DFT results

We ran MACE-MPA-0 (machine-learned potential) on Be4RuGe (F-43m, No. 216) and found that its bulk modulus is 301 GPa. When Ba2IrO4 (P2/m, No. 10) is calculated with SevenNet-0 (machine-learned potential), the bulk modulus is 68 GPa. When La2TaNbO8 (P2, No. 3) is calculated with MACE-MPA-0 (machine-learned potential), the bulk modulus is 131 GPa. When PtAg7 (Fm-3m, No. 225) is calculated with MACE-MPA-0 (machine-learned potential), the bulk modulus is 99 GPa.